Compound	System	Functional	Remark	Total Bader charge of the molecule [e]	Maximum intramolecular bond distance [Å]	Maximum atomic displacement of the glass [Å]	Strain energy stored in the glass [eV]
bond-switching model of amorphous SiO2 at normal density	one H2O molecule, static geometry at the minimum-energy site of one simulation cell, centre 2.32 Å from the closest atom of the guest-free glass, closest contact H···O = 1.85 Å	r²SCAN+rVV10	the glass is a bond-switching model	0.01	0.976	0.31	0.78